First-principles data

| compound | space group | system | method | remark | result |
|---|---|---|---|---|---|
| AgCd3O4 | Pm-3m | - | r2SCAN | - | elastic shear modulus 45 GPa; E-modulus 123 GPa |
| Dy3ThRu3 intermetallic | R3m | - | r2SCAN | - | D_calc 10.96 g/cm³; decomposition energy ΔEd (compound minus competing phases) -15 meV atom⁻¹; N(EF) 0.43 per eV per atom |
| LiRh3Ga2 intermetallic | P-3m1 | compare: mixture | LDA against the same mixture relaxed again | - | E(compound) − E(competing-phase mixture) in DFT-LDA -22 meV atom⁻¹ |
| MoSeS | Pnnm | - | r2SCAN | - | D_calc 5.62 g/cm³; decomposition energy ΔEd (compound minus competing phases) -1 meV atom⁻¹; cohesive energy (E_coh) 4.57 eV per atom |
| lithium fluoride LiF | Fm-3m | neutral F-site vacancy | r2SCAN with the RPA's correction | - | RPA-corrected vacancy formation energy of the most electronegative element 7.61 eV |
| Rb2CaCdF6 | Pmc21 | - | r2SCAN | - | elastic shear modulus 26 GPa; E-modulus 68 GPa |
| In2Ta4N3 | P-6m2 | - | HSEsol | - | ΔHf -0.86 eV per atom |
| AuNb2S4 | R-3m | - | r2SCAN+rVV10 | - | elastic shear modulus 37 GPa; E-modulus 92 GPa |
| Sc3V7C8 | I4/m | - | PBEsol | - | D_calc 5.09 g/cm³; decomposition energy ΔEd (compound minus competing phases) 16 meV atom⁻¹; N(EF) 0.35 per eV per atom |
| magnesium titanium vanadium oxide Mg12TiV5O18 | C2/m | - | r2SCAN+U | the magnetic order is undecided | maximum local moment m_max 2.19 μ_B; spontaneous magnetization 0.03 T; energy by which FM order is favored over the best competing order -135 meV per magnetic atom |
| Ni2TiSi2O8 | Pc | element: Li | r2SCAN+U | - | average binding energy Eb of Li inserted into the lattice voids 2.72 eV; mean lithium intercalation potential 2.72 V; volume expansion upon Li insertion 2.3 %; energy above competing phases after full Li insertion 47 meV atom⁻¹ |
| barium magnesium fluoride Ba2MgF6 | I4/mmm | - | r2SCAN | - | ΔHf -4.07 eV per atom |
| cobalt nickel silicide CoNiSi4 | R-3m | - | r2SCAN | - | D_calc 5.04 g/cm³; decomposition energy ΔEd (compound minus competing phases) -11 meV atom⁻¹; cohesive energy (E_coh) 5.09 eV per atom; N(EF) 0.17 per eV per atom |
| NaGdTiO4 | P-421m | (001) surface | r2SCAN | - | ionisation energy 5.15 eV |
| MnFeAl4 | P4/mmm | no spin | r2SCAN | - | compression modulus 159 GPa |
| Y2MnIr5B2 | P4/mbm | (201) surface | r2SCAN | - | work function 3.84 eV |
| Li3SiS | R-3m | - | r2SCAN | - | D_calc 1.70 g/cm³; decomposition energy ΔEd (compound minus competing phases) 50 meV atom⁻¹; cohesive energy (E_coh) 3.41 eV per atom |
| lithium titanium sulfide Li2TiS3 | C2/m | - | r2SCAN+rVV10 | - | elastic shear modulus 39 GPa; E-modulus 96 GPa |
| gallium tantalum fluoride GaTaF6 | R-3 | - | r2SCAN | - | net magnetic moment μ 0.00 μB/atom |
| aluminum tantalum nitride Al4TaN5 | P3m1 | - | HSE06 | - | computed smallest valence-to-conduction band separation at the same k-point 0.82 eV; computed SOC-corrected band gap 0.81 eV |
| MgGeSeCl2 | P3m1 | - | r2SCAN | - | net magnetic moment μ 0.00 μB/atom |
| CaTi2Ta4N10 | Cm | compare: mixture | LDA | - | LDA equilibrium volume 11.66 A^3/atom; LDA formation energy -1.505 eV per atom |
| yttrium palladium antimonide YPdSb | Pnma | (0 1 3) face | r2SCAN+rVV10 | - | surface energy per unit area 1.29 J/m2 |
| cesium germanide CsGe | P-43n | - | r2SCAN | - | elastic shear modulus 6 GPa; E-modulus 15 GPa |